DFT results

Task: estimate the r²SCAN result for a Co substitutional on Ta in ferroelectric TaLiO3 (1 in 8).
Answer: lattice constant a 5.116 angstrom, c 13.73 angstrom, average bond length at the dopant site (6 nearest neighbors) 1.934 angstrom and change in average atomic volume -1.307 %

Q: What does r²SCAN give for a Ga substitutional on As (8-fold site) in NbAs2 [C2/m] (1 in 24)?
A: The lattice constant a is 9.397 angstrom, the cell length b is 3.421 angstrom, the c is 7.830 angstrom, the average bond length at the dopant site (8 nearest neighbors) is 2.955 angstrom and the change in average atomic volume is 0.051 %.

Task: estimate the r²SCAN result for CuZr8 [I4/mmm].
Answer: lattice constant a 9.534 angstrom, c 4.337 angstrom, density 6.684 g cm⁻³, average nearest-neighbour interatomic distance 3.101 angstrom and shortest interatomic distance 3.094 angstrom

Q: What does r²SCAN give for Rb2TeCl6 [I4/m]?
A: The lattice constant a is 7.253 angstrom and the c is 10.37 angstrom.

Q: What does HSE06 give for a F substitutional on O (site 1 of 2) in β-RbCO2 (1 in 16)?
A: The lattice constant a is 6.337 angstrom, the cell length b is 11.35 angstrom, the c is 3.674 angstrom, the avg. dopant–NN distance is 1.435 angstrom and the change in average atomic volume is -0.103 %.

Q: What does PBEsol give for La2GdO3 [P-3m1]?
A: The lattice constant a is 3.523 angstrom, the c is 8.762 angstrom, the density is 8.518 g cm⁻³, the average nearest-neighbour interatomic distance is 2.456 angstrom and the shortest interatomic distance is 2.394 angstrom.

Q: What does PBEsol give for NiMo3Nb4 [Pmmm]?
A: The lattice constant a is 3.201 angstrom, the cell length b is 4.460 angstrom, the c is 8.850 angstrom, the density is 9.438 g cm⁻³, the average nearest-neighbour interatomic distance is 2.701 angstrom and the mean bond length at the Ni site for 8-fold coordination is 2.724 angstrom.

Q: What does r²SCAN give for ScSeS [C2/m]?
A: The lattice constant a is 13.98 angstrom, the cell length b is 3.818 angstrom and the c is 5.153 angstrom.

Q: What does r²SCAN give for Nb substituting for Ta in TaMoAs4 [Cm] (1 in 6)?
A: The lattice constant a is 9.216 angstrom, the cell length b is 3.381 angstrom, the c is 7.754 angstrom, the average bond length at the dopant site (11 nearest neighbors) is 2.843 angstrom and the change in average atomic volume is -0.027 %.

Task: estimate the PBEsol result for a Ge substitutional on Fe in full-Heusler FeCo2Si (1 in 8).
Answer: lattice constant a 5.559 angstrom, average bond length at the dopant site (8 nearest neighbors) 2.392 angstrom and change in average atomic volume 0.502 %

Q: What does PBEsol give for a Cd substitutional on In in AlInSb2 [R3m] (under -1% of biaxial strain in the (0001) plane ({111} on the underlying cubic axes), 1 in 7)?
A: The lattice constant a is 4.440 angstrom, the c is 22.17 angstrom, the average bond length at the dopant site (4 nearest neighbors) is 2.755 angstrom and the change in average atomic volume is 0.407 %.

Q: What does r²SCAN give for an As substitutional on Sn in SnScO2 [R-3m] (1 in 7)?
A: The lattice constant a is 3.197 angstrom, the c is 19.93 angstrom, the average bond length at the dopant site (2 nearest neighbors) is 2.185 angstrom and the change in average atomic volume is -1.098 %.

Task: estimate the r²SCAN result for Ti2MoCu [P4/mmm].
Answer: lattice constant a 3.177 angstrom, c 5.966 angstrom, density 7.036 g cm⁻³, average nearest-neighbour interatomic distance 2.688 angstrom and shortest interatomic distance 2.680 angstrom

Task: estimate the r2SCAN+rVV10 result for a Fe substitutional on Pt (site 2 of 2) in Pt2Hf2Se3Te5 [P1] (1 in 4).
Answer: lattice constant a 3.862 angstrom, cell length b 6.686 angstrom, c 12.77 angstrom, average bond length at the dopant site (6 nearest neighbors) 2.551 angstrom and change in average atomic volume -0.898 %

Q: What does r²SCAN give for Mn2SrF6 [P-31m]?
A: The lattice constant a is 5.536 angstrom and the c is 5.151 angstrom.

Q: What does HSE06 give for a P substitutional on N in Th2NAsO [P3m1] (1 in 6)?
A: The lattice constant a is 4.092 angstrom, the c is 7.015 angstrom, the average bond length at the dopant site (4 nearest neighbors) is 2.695 angstrom and the change in average atomic volume is 3.125 %.